Crystal	Space group	Theory	Result
MnAu5Al2	Pbam	DFT-r2SCAN	max. atomic-sphere spin moment ms 4.07 Bohr magnetons; min E(other magnetic orders) − min E(altermagnetic orders) -64 meV per magnetic atom
Ti5Re4Rh	P4/mmm	DFT-r2SCAN	DOS at the Fermi level 0.54 per eV per atom
PdAu2Bi4	R-3m	r²SCAN+rVV10	imaginary part of the interband dielectric function at 3 eV 11; imaginary part of the interband dielectric function at 5 eV 5.7
Cr2Fe5	I4/mmm	DFT-r2SCAN	V/N 12 Å3/atom
CoGa4Al	I4/mcm	DFT-r2SCAN	product of resistivity and electron mean free path along the least favourable axis 25.2 ×10⁻¹⁶ Ω m²
Ca3Pt2Sn4	C2/m	DFT-r2SCAN	imaginary part of the interband dielectric function at 0.5 eV 41; imaginary part of the interband dielectric function at 0.75 eV 39; imaginary part of the interband dielectric function at 1 eV 30; imaginary part of the interband dielectric function at 1.25 eV 25; imaginary part of the interband dielectric function at 1.5 eV 20; imaginary part of the interband dielectric function at 2 eV 13
C6H6NNaO3S	P21/c	r²SCAN+rVV10	dE_g/dP -340 meV/GPa; calculated ∂Eg/∂(ln V) 4.36 eV; calculated volume deformation potential of the minimum direct band gap 3.17 eV; bulk modulus under hydrostatic loading 12.8 GPa
Cu14AuAl	Amm2	DFT-r2SCAN	DOS at the Fermi level (SOC included) 0.29 per eV per atom
Fe3NiP8	P2/m	DFT-r2SCAN	free-carrier plasma frequency 2.16 eV; Fermi velocity vF (rms) 4.24 ×10⁵ m/s; λ × ρ0 47.8 ×10⁻¹⁶ Ω m²; plasma frequency along the direction where it is lowest 0.41 eV; ωp,max 3.39 eV; ρλ product along the best axis 19.5 ×10⁻¹⁶ Ω m²
Cs2Li2SiO4	P-1	DFT-r2SCAN	Cs 5p electron count per atom (filled states) 5.9; occupied Cs 5p band center relative to the valence band maximum -7.49 eV; Si 3p electron count per atom (filled states) 0.9; occupied Si 3p band center relative to the valence band maximum -3.29 eV; O 2p electron count per atom (filled states) 5.3; occupied O 2p band center relative to the valence band maximum -1.78 eV
La2Ru2B2C	C2/m	DFT-r2SCAN	R(450 nm) 45 %; R(550 nm) 43 %; R(633 nm) 43 %; R(650 nm) 44 %
Fe2Pt	P63/mmc	DFT-r2SCAN	Pt-site μ_spin magnitude (incl. SOC) 0.37 Bohr magnetons; total spin magnetic moment with spin-orbit coupling 5.93 μB per formula unit
ScNiCu	Cmcm	DFT-r2SCAN	DOS at the Fermi level 0.67 per eV per atom
Mg4PdAg	P4/mmm	DFT-r2SCAN	average QTAIM charge of Mg 1.40 e; average QTAIM charge of Pd -3.05 e; average QTAIM charge of Ag -2.54 e
Mg2ZrPd9	P4/mmm	DFT-r2SCAN	product of resistivity and electron mean free path along the least favourable axis 15.7 ×10⁻¹⁶ Ω m²
K2VCl4F2	C2/m	DFT-HSE06	calculated band gap 3.1 eV